First-principles data

Calculations on BaMo2O6Sr [P4/mmm] with PW91 (remark: doubtful) yield a density of states within about 0.2 eV of the Fermi energy of 0.358 states/eV per atom.
Calculations on a sheet of BiSb3Se6 with HSE06@PBE yield a VBM depth below vacuum of 5.9 eV.